Task: estimate the rMS-RPBEl result for Pt1 Ru2 in R32, No. 155.
Answer: mean atomic volume 13.9 Å³ per atom

Task: estimate the G0W0+BSE result for Ag1 F2 K1 in P6$_{3}$/mmc, No. 194.
Answer: binding energy of the lowest Q = 0 exciton 1.755 eV and index of refraction n at a wavelength of 589 nm accounting for electron-hole attraction 1.562

Task: estimate the r2SCAN+SOC result for WRh in Pmma (+2.4% biaxial strain in the (010) plane, other dimensions held).
Answer: density of states within about 0.2 eV of the Fermi energy 0.758 states/eV per atom, average v$_{F}$ 4.884 10⁵ m/s, energy relative to the unstrained structure 37.67 meV/atom and direction-averaged in-plane stress σ$_{ip}$ (positive for tension) 16.10 GPa

Task: estimate the DFT (LDA) result for Sb2 Si1 Zr1 in Amm2, No. 38.
Answer: calculated band gap 0.00 eV

Task: estimate the MACE-MPA-0 (machine-learned potential) result for Hf2PdAg in P4/mmm.
Answer: mean atomic volume 19.1 Å³ per atom

Q: What does DFT-r2SCAN give for Br2 F1 H1 Rb4 in P2/m, No. 10?
A: The mean atomic volume is 32.3 Å³ per atom.

Task: estimate the PET-MAD-S 1.6 (machine-learned potential) result for Cd1 Mg1 S3 Zn1 in Imm2, No. 44 (remark: without LO-TO splitting).
Answer: highest Γ-point phonon frequency 372 cm-1

Q: What does HSE06+D3 give for magnesium selenide in P4/nmm, No. 129 (remark: doubtful: two programs disagree under rev-vdW-DF2)?
A: The unit-cell parameter c is 4.490 Å.